DFT results

Calculations on W3Au in Fm-3m with DFT (r2SCAN) yield an electronic DOS in a window of about ±0.4 eV centered on the Fermi energy of 0.966 states/eV per atom.

With vdW-DF-cx, we obtain for CuIn2O4 in I41/amd, No. 141 an electronic DOS in a window of about ±0.4 eV centered on the Fermi energy of 0.578 states/eV per atom, an electron spin polarization in an energy window around E_F of -54.30 % and a highest spin moment of any atom of 0.549 μ_B.

With DFT-PBE, we obtain for neutral v_Sn in MgN2Sn in P-6m2, No. 187 (32-atom cell) (remark: doubtful) an electronic DOS in a window of about ±0.4 eV centered on the Fermi energy of 0.554 states/eV per atom.

Calculations on HfSiTa in Fmmm, No. 69 with DFT-PBEsol yield an electronic DOS in a window of about ±0.4 eV centered on the Fermi energy of 0.519 states/eV per atom.

With DFT (LDA), we obtain for Cl_S (site 1 of 4) in Mo3ReS8 in Pmm2, No. 25 (6.25% Cl) an electronic DOS in a window of about ±0.4 eV centered on the Fermi energy of 0.367 states/eV per atom.

Calculations on TiTaCN in R3m with DFT (LDA) yield an electronic DOS in a window of about ±0.4 eV centered on the Fermi energy of 0.334 states/eV per atom.

With DFT-PBEsol, we obtain for Sb_Bi in NiAs-type BiNi (6.25% Sb) an electronic DOS in a window of about ±0.4 eV centered on the Fermi energy of 0.614 states/eV per atom.

Calculations on AuCuMg2Sn2 in P-4m2, No. 115 with LAK yield an electronic DOS in a window of about ±0.4 eV centered on the Fermi energy of 0.321 states/eV per atom.

With DFT-PBE, we obtain for Nb_Ta in MoS2TaTe2 in P-6m2, No. 187 (1 in 4) an electronic DOS in a window of about ±0.4 eV centered on the Fermi energy of 0.536 states/eV per atom.

Calculations on Mg substituting for Mn in Hf2Mn in Fd-3m (1 in 8) with DFT-PBEsol yield an electronic DOS in a window of about ±0.4 eV centered on the Fermi energy of 0.985 states/eV per atom.

Calculations on Nb_Mo (site 2 of 2) in Mo3S8Ti in P-6m2, No. 187 (8.33% Nb) with GFN1-xTB (tight binding) (remark: doubtful: it relaxed to a cell whose proportions differ from the given one's by over 8%) yield an electronic DOS in a window of about ±0.4 eV centered on the Fermi energy of 0.396 states/eV per atom.

With DFT-PBEsol, we obtain for Zr2TiNbSi4 in Pm an electronic DOS in a window of about ±0.4 eV centered on the Fermi energy of 0.427 states/eV per atom.

Calculations on TaW in Cmmm with DFT-PBEsol yield an electronic DOS in a window of about ±0.4 eV centered on the Fermi energy of 0.700 states/eV per atom.

With DFT-PBE, we obtain for Zr_Nb in AlCNbTi in P-3m1, No. 164 (25% Zr) an electronic DOS in a window of about ±0.4 eV centered on the Fermi energy of 0.363 states/eV per atom.

Calculations on Pt3Bi2S2 in I213 with revPBE yield an electronic DOS in a window of about ±0.4 eV centered on the Fermi energy of 0.245 states/eV per atom.

With rev-vdW-DF2, we obtain for neutral C_i in orthorhombic B2Ru (24-atom cell) an electronic DOS in a window of about ±0.4 eV centered on the Fermi energy of 0.267 states/eV per atom.

Calculations on Ti_Hf in B4HfMg in Pmmm, No. 47 (25% Ti) with DFT-PBE yield an electronic DOS in a window of about ±0.4 eV centered on the Fermi energy of 0.232 states/eV per atom.

Calculations on Br_S (next to 3 Zr) in MoS4Zr in P-6m2, No. 187 (1 in 16) with DFT (r2SCAN) (remark: doubtful) yield an electronic DOS in a window of about ±0.4 eV centered on the Fermi energy of 0.253 states/eV per atom.

With DFT (r2SCAN), we obtain for C_N (next to 1 Hf, 3 Nb and 2 Ta) in HfN6Nb4Ta in Pm, No. 6 (1 in 12) an electronic DOS in a window of about ±0.4 eV centered on the Fermi energy of 0.294 states/eV per atom.

With DFT (LDA), we obtain for La2Sb in I4/mmm, No. 139 an electronic DOS in a window of about ±0.4 eV centered on the Fermi energy of 1.137 states/eV per atom.

Calculations on B2CNi2Y in I4/mmm, No. 139 with MS2 yield an electronic DOS in a window of about ±0.4 eV centered on the Fermi energy of 0.413 states/eV per atom.

With PW91, we obtain for TaTiN2 in P-6 an electronic DOS in a window of about ±0.4 eV centered on the Fermi energy of 0.357 states/eV per atom.

With SCAN, we obtain for Hf5TiCr2N8 in I4/mmm an electronic DOS in a window of about ±0.4 eV centered on the Fermi energy of 0.459 states/eV per atom, an electron spin polarization in an energy window around E_F of -2.95 % and a highest spin moment of any atom of 1.061 μ_B.

Calculations on pyrite-type FeSe2 with DFT-PBE (remark: doubtful) yield an electronic DOS in a window of about ±0.4 eV centered on the Fermi energy of 0.175 states/eV per atom.